Calculated properties

15R-SiC (R3m), at 20 GPa
functional: TPSSh
theoretical bandgap: 2.6 eV
measured: SiC (15R, R3m) at ambient pressure: band gap = 2.99 eV

MoN$_{2}$ (No. 194), 5 GPa
functional: HSE06 hybrid DFT
theoretical bandgap: 1.6 eV

Mg2Zn3O5 (Cm), on the lattice of Cd2Zn3O5
functional: evGW@r2SCAN
theoretical bandgap: 3.8 eV
measured: Zn0.6Mg0.4O (alloy, wurtzite, P63mc): optical gap = 4.35 eV (film, 298 K, direct-gap plot, excitonic edge, barrier layer, optical transmittance)

GaS (No. 58), -1% strain applied along the [100] axis
functional: DFT (PBEsol)
theoretical bandgap: 1.9 eV
measured: unstrained GaS (phase not stated): band gap = 2.5 eV (indirect, bulk)

Bi$_{2}$Sc$_{6}$SbS$_{3}$ (No. 12), -1.6% strain applied along the [010] axis
functional: HISS
theoretical bandgap: 0.0 eV

BaSrCa2P2O (I4mm), +0.5% uniaxial strain along [001]
functional: HISS
theoretical bandgap: 1.8 eV

ZnRh$_{2}$Si (No. 123)
functional: HSE06 hybrid DFT
theoretical bandgap: 0.0 eV

Pt$_{3}$TeS$_{2}$Se$_{3}$ (No. 8), ε = -3% along [010], all other strain components zero
functional: rVV10
theoretical bandgap: 0.0 eV

Li2Cd2PAs (R3m)
functional: PBEsol+D3
theoretical bandgap: 0.2 eV

PbHfSe$_{3}$Te (No. 156), (0001) biaxial strain, ε = +2.4%
functional: r2SCAN+D3(BJ)
theoretical bandgap: 0.0 eV

zinc-blende AlN, ε = +1.5% along [111], all other strain components zero
functional: HSE06 hybrid DFT
theoretical bandgap: 4.6 eV
measured: unstrained AlN (zinc blende, F-43m): band gap = 5.34 eV (indirect)

Mg$_{2}$Si$_{2}$AsP$_{3}$ (No. 5)
functional: r2SCAN meta-GGA
theoretical bandgap: 1.6 eV

ZnTeO$_{4}$ (No. 13), (010) biaxial strain, ε = +2.4%
functional: rev-vdW-DF2
theoretical bandgap: 0.9 eV

Al$_{2}$CuZr (No. 63)
functional: MGGAC
theoretical bandgap: 0.0 eV

Zn$_{2}$CdMg$_{2}$S$_{5}$ (No. 119), (001) biaxial strain, ε = +3%
functional: DD-RSH-CAM
theoretical bandgap: 4.0 eV

chalcostibite CuSbS2 (Pnma), -1.6% uniaxial strain along [010]
functional: RS-DDH
theoretical bandgap: 1.6 eV
measured: unstrained CuSbS2 (Pnma): band gap = 1.5 eV

TiNb2RuN2 (Imm2)
functional: HISS
theoretical bandgap: 0.0 eV

Fe$_{2}$C (No. 140)
functional: WC
theoretical bandgap: 0.0 eV

BeSe (No. 129)
functional: DFT-LDA
theoretical bandgap: 2.4 eV
measured: BeSe (F-43m): band gap = 4.2 eV

wurtzite-stannite Cu$_{2}$MgSiS$_{4}$, -3.6% equibiaxial strain in (010), other strain components zero
functional: r2SCAN meta-GGA
theoretical bandgap: 2.4 eV
measured: unstrained Cu2MgSiS4 (orthorhombic, Pmn21): band gap = 3.2 eV

NbTa$_{3}$As$_{4}$S$_{4}$ (No. 6)
functional: HSE06 hybrid DFT
theoretical bandgap: 0.0 eV

TeSe$_{2}$ (No. 5), +1.6% strain applied along the [010] axis
functional: r2SCAN+D3(BJ)
theoretical bandgap: 0.8 eV

PbRb$_{2}$O$_{3}$ (No. 36), fixed Cs$_{2}$PbO$_{3}$ cell
functional: TPSSh
theoretical bandgap: 2.3 eV

ordered PtS$_{1.25}$Te$_{0.75}$ (No. 156)
functional: DFT-LDA
theoretical bandgap: 0.0 eV